First-principles data

formula, symmetry, system, theory, result
LiLaNi, Pnma, "(103) surface, no spin", DFT (r2SCAN), WF 2.8 eV
L10 GaTi, -, -, r2SCAN+rVV10, average volume per atom 15 Å3/atom
H2Mg4O5, "P-3m1, trigonal", -, r2SCAN+rVV10, bulk modulus 104 GPa
Cs2F6LiTl, "Fm-3m, cubic", (100)-oriented surface, DFT (r2SCAN), specific surface energy 0.3 J m⁻²
Cu4S3Br, Pmn21, -, DFT (r2SCAN), G-modulus 17 GPa; Young's modulus E 47 GPa
Bi6O27Ru8Zn2, "C2, monoclinic", (10-1)-oriented surface, DFT (r2SCAN), WF 4.5 eV
Ru3Si, P4/mmm, -, DFT (r2SCAN), net spin moment 0.0 μ_B/atom
B6Ti5, "Cmmm, orthorhombic", -, DFT (r2SCAN), net spin moment 0.0 μ_B/atom